PBEsol ΔSCF on r2SCAN+rVV10 geometries run on monoclinic ZrO₂(1̄11) hydroxylated to 4.5 bridged OH groups/nm², surface Zr atom (bonded to 6 O, and to N of the adsorbate; 1.6 Å below the adsorbate-free surface's top heavy atom) beside intact adsorbed NF3, surface concentration Γ = 0.75 nm⁻² (remark: its lab check passed, but had no case like this; its calibration, in a metal, may not carry over; at best metastable, as a reacted form is lower; less sure for a transition metal in a compound) finished: Zr 3d5/2 BE (vs. E_vac of the adsorbate-free surface, one-point calibration to experiment) = 185.57 eV